Computed values

When a surface Hf atom (bonded to 6 O, and to Cl of the adsorbate; 3.2 Å below the adsorbate-free surface's top heavy atom) beside reacted SiCl4 (split into Cl3Si (on O) and Cl (on Hf)) on non-crystalline HfO₂ carrying 6.7 OH per nm² of surface (adsorption density 0.84 nm⁻²) is calculated with r²SCAN ΔSCF on r²SCAN+rVV10 geometries (remark: its lab check passed, but had no case like this; one small patch, and a learned potential made the glass; its calibration, in a metal, may not carry over; other products may be lower; less sure for a transition metal in a compound), the core-level Hf 4f7/2 binding energy (from the vacuum level of the adsorbate-free surface, calibrated to one measured line) is 20.86 eV.